DFT results

RuSc₂Tc₃ (R-3m) by DFT (r2SCAN) → formation energy -0.32 eV per atom
C₄MoNb₃ (R-3m) by DFT (r2SCAN) → formation energy -0.44 eV per atom
TlYSe2 (R3m) by DFT (r2SCAN) → formation energy -1.60 eV per atom
Pt₂S₃Tl (P-3m1) by hybrid DFT (HSE06) → formation energy -0.56 eV per atom
Mg2ScTaN4 (I-4m2) by DFT (r2SCAN) → formation energy -1.51 eV per atom
AgOSY (P4/nmm) by r²SCAN+rVV10 → formation energy -2.21 eV per atom
half-Heusler LuPtSb (F-43m) by r²SCAN+rVV10 → formation energy -1.30 eV per atom
I₄K₂Zn (P2₁) by r²SCAN+rVV10 → formation energy -1.27 eV per atom